SnPb5S5Se (Pm, monoclinic) by HSE (remark: doubtful: the cell may not be fully relaxed) → minimum distance from Se to its nearest neighbors 3.011 Å, largest Se–ligand distance in the first coordination shell 3.058 Å